| Crystal | Symmetry | Case | Theory | Remark | Result |
|---|---|---|---|---|---|
| w-ZnS:Cd with Cd at 8.33% of cation sites | - | stress-free, Zn44Cd4S48 SQS supercell, one configuration | DFT-PBEsol | not checked against measurements | a 3.810 angstrom; lattice parameter c 6.249 angstrom |
| 2H-AlN | - | Os substituting for Al, charge -1, spin 1, about C3v symmetry, nucleus: Al with 4 N at 1.87 to 1.93 Å, 3.27 Å from the atom with the most spin, mean of 3 alike | hybrid DFT (HSE06) | - | ²⁷Al quadrupolar coupling constant 4.85 MHz; quadrupolar asymmetry parameter η_Q 0.71; net unpaired spin inside the atomic Voronoi polyhedron 0.004 electrons; s-orbital spin population in the atom's PAW sphere 0.001 electrons; p contribution to the site's PAW-sphere spin magnetisation 0.001 electrons |
| dissociation of Ni(CH3NC(CH3)NCH2)* into Ni* and CH3NC(CH3)NCH2* on Al-terminated Ni2Al3(10-11) | - | - | rev-vdW-DF2 | the saddle has no imaginary mode on a rigid slab | r(Ni···N) of the scissile bond in the transition structure 3.17 angstrom; Bader charge on the adsorbate in the transition state (net) -3.26 e; change in forward activation energy on including zero-point energy 0.00 eV |
| RuAl | Pm-3m, no. 221 | Pd randomly substituted for Ru, defect-to-lattice-site ratio 11.8:100, corresponding to 24% of the ruthenium positions | DFT-PBEsol | - | root mean square deviation (RMSD) of atomic positions from the lattice sites 0.06 angstrom; largest eigenvalue of the strain tensor relative to the volume-matched perfect crystal, in any cell, accurate to within 2 points 0.2 % |
| the reaction Co(tmeda)Cl2* → Co(CH3N(CH2)CH2CH2N(CH3)CH3)Cl2* + H* on Co/Si-terminated CoSi(100) precovered with 2.6 N(CH3)2 per nm² | - | 1.56 nm² cell, tmeda: tetramethylethylenediamine | rev-vdW-DF2 | the barrier may be far too high, as the path may not begin at the reactant's lowest pose | r(C···H) of the scissile bond in the transition structure 1.59 angstrom; TS imaginary mode frequency with a frozen slab (absolute value) 702 cm-1; Bader charge on the adsorbate in the transition state (net) -0.48 e; change in forward activation energy on including zero-point energy -0.15 eV |
| indium zinc oxide (amorphous, 1 In per 1 Zn) | - | O atom (bonded to 3 In and 1 Zn at 1.99 to 2.34 Å), defect-free quenched configuration #5 | DFT (r2SCAN) | such values missed their lab check; a learned potential made the glass | nuclear quadrupole coupling constant C_Q of ¹⁷O -2.54 MHz; η_Q 0.85 |
| diamond-cubic Ge | Fd-3m, no. 227 | Bi–S complex (Bi_Ge–S_Ge), at the experimental lattice parameters, charge state -1 | DFT (r2SCAN) | - | q_Bader(Ge) for one atom 2.5 Å from the defect center 0.06 e; average Bader charge of 2 Ge atoms 2.7 Å from the defect center 0.27 e; q_Bader(Ge) for one atom 3.7 Å from the defect center -0.07 e; average Bader charge of 2 Ge atoms 3.9 Å from the defect center -0.06 e; average Bader charge of 2 Ge atoms 4.0 Å from the defect center -0.01 e; q_Bader(Ge) for one atom 4.1 Å from the defect center 0.03 e |
| Ce-substituted ZnO (P63mc, Zn-site dopant fraction 2.78%, dopant concentration 1.2×10²¹ cm⁻³) | - | neutral dopant superlattice, lattice fixed at the undoped r2SCAN value, C_s site, without SOC | TASK on r²SCAN geometries | the same calculation in HSE06 missed its lab check; another form is close in energy, and other methods may prefer it | BM shift (undoped host, RBA, same electron density n) 1.281 eV; optical effective mass of the undoped host in the rigid-band approximation at the same electron concentration 0.460 m_0; unscreened intraband plasma energy ħω_p of the dopant-free host with the Fermi level rigidly shifted to the same electron density 1.88 eV |
| MoI4* → MoI3* + I* step on Si-terminated Mo3Si(110) at a N(CH3)2 precoverage of 3.7 nm⁻² | - | 1.35 nm² surface supercell | rev-vdW-DF2 | this method missed its lab check on clean surfaces' barriers; the barrier may be too high, as the path starts above the reactants' lowest state; the layer rearranges into a higher form than its reference, and a lower one may exist; the search may have missed a lower arrangement of the layer; any barrier to entering the layer is left out | transition-state energy relative to the gas-phase reactant -0.62 eV |
| reaction of F⁻ with the SiH2(SiH2)5 ring in water breaking its SiH2-SiH2 Si-Si bond (cluster model of amorphous Si) | - | 3 additional explicit water molecules, 1 M etchant, associative mechanism | ωB97M-V/SMD//B3LYP-D4 | this method missed its lab check | electronic complexation energy (reactant complex minus separated reactants) -24.8 kJ/mol; ΔE_elec of TS1 (Si-F formation) vs. separated reactants -14.8 kJ/mol; relative electronic energy of the first intermediate (adduct, separated reactants = 0) -19.3 kJ/mol; electronic energy of the post-cleavage intermediate Int2 (new ligand on the central atom) relative to the separated-reactant asymptote 13.5 kJ/mol; ΔE_elec of I3 relative to the reactant asymptote, bond broken and new group on the central atom 11.5 kJ/mol; electronic energy change from the separated reactants to the fourth transition state (transfer of hydrogen) 34.8 kJ/mol |
| (0001)-oriented beta-Si3N4 with surface concentrations of 6.0 NH2/nm2 and 6.0 NH/nm2 | - | reaction N-Zr(NEtMe)3* + N2H4 → N-Zr(NEtMe)2(NHNH2)* + HNEtMe (co-reactant's ligand exchange; following N-H* + Zr(NEtMe)4 → N-Zr(NEtMe)3* + HNEtMe; the grafted Zr is bonded to one NH and one NH2 of the surface), 1.50 nm² surface cell | r²SCAN+rVV10 | - | ΔZPE‡ relative to the adsorbed pre-reaction complex -0.15 eV; ΔE_ZPE of the TS, referenced to infinitely separated reactants -0.11 eV; ZPE correction to the reaction energy from separated reactants to separated products 0.02 eV |
| first intermediate in the aqueous cleavage of the B-O bond of B(OH)2-OSi(OH)3 (a cluster model of borosilicate glass) by acid hydrolysis with H3O⁺ | - | 4 further explicit waters, etchant at 1 mol/L, associative path; at this point: adduct | ωB97M-V/SMD//B3LYP-D4 | - | Wiberg bond index of the B–O bond to the leaving group 0.81; IAO charge on the central B atom 0.91 e; leaving-oxygen IAO charge -0.90 e |
| Si(100)-(2×1) with 0.5 ML OH and 0.5 ML H, one of each on every dimer, OH on the same side of every dimer in the row | - | recoil ejection of SiH from the surface, COM kick to SiH along the outward normal, 3 Si-Si bonds to slab, group's Si at depth 2.04 Å from topmost atom, A_cell = 1.18 nm², T = 0 K | DFT (r2SCAN) | Bader's method divides the host's own bonds unreliably | initial Bader charge of the Si recoil atom 0.57 e; mean partial charge from Bader analysis on the silicon attached to it before momentum transfer 0.28 e |
| near-interface V_O–F defect in the Al2O3/GaN(0001) stack | - | depth 2.7 Å in a-Al2O3 from interface 1 with the Ga face (0001) of GaN | hybrid DFT (HSE06) | one site in one model; shallow levels aren't counted | lowest-energy charge state over the entire GaN bandgap 1 e |
| beta-SiC | - | Ag substituting for Si, spin state with total moment 3 μB for defect charge 0 and 2 μB for defect charge -1 | DFT (r2SCAN) | the spin is unsure; this method missed its lab check | trap level E_t − E_v (0/-) 1.28 eV; trap depth E_c − E_t (0/-) 0.44 eV |
| corundum (Al2O3) | - | Mg–Mg complex (Mg_Al–Mg_Al), charge -1, spin 1/2, about C1 symmetry, nucleus: Mg with 6 O at 1.91 to 2.29 Å, part of the defect, 2.29 Å from the atom with the most spin | hybrid DFT (HSE06) | the isotropic part lacks core polarization | smallest-magnitude principal value of the ²⁵Mg hyperfine tensor 1.48 MHz; ²⁵Mg HFC principal component A_ii (middle in magnitude) 2.82 MHz; largest-magnitude principal value of the ²⁵Mg hyperfine tensor 2.84 MHz |
| Si dangling bond back-bonded to three O atoms near the SiO2/Si(110) interface | - | 4.3 Å into the amorphous SiO2 from interface 2, total charge 0, reaction: Si-H + H′2 → Si-H′ + HH′ | RPBE | one path at one site in one model; the same calculation in HSE06 missed its lab check | forward activation energy 2.33 eV; back-reaction barrier, E_b,rev 2.48 eV; ΔE_rxn -0.14 eV |
| indium gallium oxide (amorphous, 3 In per 1 Ga) | - | O atom (neighbours Ga at 1.93 Å (which has 5 O), In at 2.12 Å (6 O), In at 2.16 Å (6 O), In at 2.33 Å (5 O); 2.7 Å from the defect) at an O vacancy holding one H (charge +1; as H on metal; the missing O was bonded to 3 In and 1 Ga; nearest metals In at 2.1 Å, Ga at 2.2 Å, In at 2.2 Å, In at 2.5 Å and In at 3.4 Å) | r²SCAN ΔSCF | not checked against measurements; a learned potential made the glass; without the cell's charged background, about 0.2 eV higher per unit of positive charge | E_B(O 1s) − ⟨E_B(O 1s, defect-free film)⟩ 0.26 eV |
| amorphous In-Ga-Zn-O (In:Ga:Zn = 2:3:1) | - | O atom (bonded to 2 In and 1 Ga; to 1 In, 1 Ga and 1 Zn without the defect; 2.42 Å from the defect) at an O vacancy (charge +2; the missing O was bonded to 3 In; nearest metals In at 2.2 Å, In at 2.4 Å, In at 2.7 Å, Ga at 2.8 Å and Zn at 3.3 Å) | LAK on r²SCAN geometries | such values missed their lab check; a learned potential made the glass | nuclear quadrupole coupling constant C_Q of ¹⁷O 5.85 MHz |
| diamond(111), with one H on each top C atom, after adsorbing 1.1 O per nm² | - | 0.88 nm² cell | RPBE//r²SCAN+rVV10 | r2SCAN+rVV10 missed its lab check on level shifts | surface-modification-induced change in vacuum level relative to the electrostatic potential at the slab center 0.13 eV |
| (110) face of In0.5Ga0.5As with no preadsorbed species | - | etch step *GaBr2 + HBr(g) → *GaBr2-Br + H (on 1 As), where Br is shared with In (HBr splitting its H-Br bond; once the site has reacted with 2 HBr), 1.46 nm² supercell | HSE06-D3(BJ)//r²SCAN+rVV10 | not checked against measurements; the alloy is an ordered stand-in; the molecule first splits at other atoms | reaction barrier with an intermediate as the reference 1.12 eV; TS energy relative to isolated reactants -0.27 eV; reverse activation barrier measured from an intermediate state 1.36 eV |
| layered hexagonal (held flat) BeO with Zn on 33.3% of the cation sites | - | stress-free, one quasi-random Be32Zn16O48 cell | DFT (LDA) | not checked against measurements | energy relative to the wurtzite phase 280.7 meV per formula unit |
| ZnSe:As (F-43m, [As] = 1.4×10²¹ cm⁻³, 6.25% of the Se sublattice) | - | periodically doped with neutral impurities, r2SCAN cell parameters from before doping, excluding SOC | LAK on r²SCAN geometries | the same calculation in HSE06 missed its lab check; the mass is rough, as the band is strongly mixed | hole Drude effective mass 0.730 m_0; bare free-carrier plasmon energy 1.61 eV |
| gallium zinc oxide (amorphous, 1 Ga per 2 Zn) | - | O atom (bonded to 1 Ga and 2 Zn; to 1 Ga and 3 Zn without the defect; 2.76 Å from the defect) at an O vacancy with one H 2.8 Å away (charge -1; as H on metal; the missing O was bonded to 3 Ga; the metals nearest to the vacant site are Ga at 1.5 Å, Ga at 1.6 Å, Ga at 2.5 Å, Zn at 3.3 Å and Zn at 3.7 Å) | HSE06 on r²SCAN geometries | such values missed their lab check; a learned potential made the glass; metals trap two of the electrons, and in HSE06 such forms are almost never as stable as charge +1 | nuclear quadrupole coupling constant C_Q of ¹⁷O 5.60 MHz |